F(ads) on bare Rh(111), atomic adsorption, 1.01 adsorbates per nm² | vdW-DF2 | shortest adsorbate–surface F–Rh distance 2.28 Å